When an atomically thin sheet of Cu2SnBr6 (space group R-3, no. 148) (2 layers) is calculated with DFT-LDA, the EA is 5.66 eV.
We ran r2SCAN meta-GGA on Hg3STe2(100) surface (space group Imm2, no. 44) (11.2 Å film) and found that its EA is 4.57 eV.
Experimentally, SiO2 (phase not stated) has an electron affinity of 0.9 eV. We ran r2SCAN meta-GGA on rutile-type SiO2(101) surface (9.0 Å film) and found that its EA is 2.27 eV.
We ran HSE06 hybrid DFT on In2CrTeO8(010) surface (space group Cmmm, no. 65) (3.4 Å film) (remark: doubtful: this k-mesh is coarse for a metal) and found that its EA is 5.60 eV.
We ran DFT (PBEsol) on the (11-20) surface of Al2B3P4As (space group R3m) (6.9 Å film) and found that its EA is 4.69 eV.
When BaIn2Te4(100) surface (space group I422, no. 97) (16.9 Å film) is calculated with DFT-LDA, the EA is 4.52 eV.
We ran r2SCAN meta-GGA on Ca4FeO5(100) surface (space group I4/m, no. 87) (11.0 Å film) and found that its EA is 1.03 eV.
When the (10-10) surface of MgTiN2 (space group R-3m) (3.5 Å film) is calculated with HSE06 hybrid DFT, the EA is 2.73 eV.
When ordered Hg0.2Zn0.8S0.4Te0.6(11-20) surface (space group R3m, no. 160) (4.1 Å film) is calculated with DFT-LDA, the EA is 3.17 eV.
When an atomically thin sheet of Cu2CrS4 is calculated with DFT (PBEsol), the EA is 5.02 eV.
We ran r2SCAN+rVV10 on an atomically thin sheet of CrGaSe3 (space group P2_1/m, no. 11) (1 layer) and found that its EA is 4.76 eV.
We ran optB88-vdW on Ag2GeS2Te(100) surface (space group Imm2, no. 44) (6.2 Å film) and found that its EA is 4.52 eV.